crystal	system	functional	remark	orders of magnitude by which uptake on Cu(111) is faster than on SiO2 at 150 °C
pristine Cu(111) compared to a-SiO2 with a surface OH density of 4.1 per nm²	initial uptake of tetrakis(tert-butoxo)hafnium after the inhibitor (dimethylamino)trimethylsilane (100 Pa; a layer with a one-molecule gap in each cell wherever it stays), partial pressure of the precursor: 10 Pa	transition-state theory on optB88-vdW//r2SCAN+rVV10 (no better than guessing on published processes)	r2SCAN+rVV10 missed its lab check on sticking probabilities; first steps on ideal surfaces, not a film's selectivity; one patch of a glass that a learned potential made; the slab has a lower form; this approach missed its lab check on selectivity; uptake on SiO2 may be too high	1.5